Simulation summary

Mo6PtAl (space group Pm-3), +1.6% biaxial strain in the (110) plane, other dimensions held
functional: PET-OMat-S (machine-learned potential)
E_strain: 11.37 meV atom⁻¹
half-trace of the in-plane stress tensor (compression negative): 7.152 GPa

ScTaGa2As2 (space group F222), +1.5% biaxial strain in the (100) plane, other dimensions held
functional: SevenNet-l3i5 (machine-learned potential)
E_strain: 6.713 meV atom⁻¹
half-trace of the in-plane stress tensor (compression negative): 3.896 GPa

ZrSnSe2Te2, sheet, +4.8% uniaxial strain along a shortest lattice vector
functional: CHGNet 0.3.0 (machine-learned potential)
E_strain: 3.298 meV atom⁻¹
σ2D (uniaxial, tensile positive): 0.409 N/m

SrPbHf2O6 (space group Amm2), -2.4% uniaxial strain along [010], other dimensions held
functional: PET-OMat-S+D3(BJ) (machine-learned potential)
E_strain: 7.184 meV atom⁻¹
uniaxial normal stress (compression negative): -7.017 GPa

CuInI4 (space group R-3m), +3% biaxial strain in the (0001) plane
functional: PBE+D3(BJ)
E_strain: 8.337 meV atom⁻¹
half-trace of the in-plane stress tensor (compression negative): 1.295 GPa

alpha-quartz SiO2 (space group P3221), +0.5% biaxial strain in the (0001) plane
functional: DFT-LDA
E_strain: 0.001 meV atom⁻¹
half-trace of the in-plane stress tensor (compression negative): 0.396 GPa

K4Li2AsP (space group Amm2), +3% biaxial strain in the (001) plane
functional: optB88-vdW
E_strain: 5.853 meV atom⁻¹
half-trace of the in-plane stress tensor (compression negative): 0.995 GPa

CoNiGeSi (space group P21), -1% biaxial strain in the (100) plane
functional: PW91
remark: doubtful: it includes the strain energy of another functional's geometry
E_strain: 1.870 meV atom⁻¹